First-principles data

We ran optB88-vdW on a niobium-for-tantalum substitution in a sheet of TaIrTe4 (x_Nb = 16.7%) and found that its electron affinity χ is 4.54 eV.
We ran r²SCAN on the Al3P2As(010) surface (Imm2) (t_film = 17.8 Å) and found that its electron affinity χ is 4.42 eV.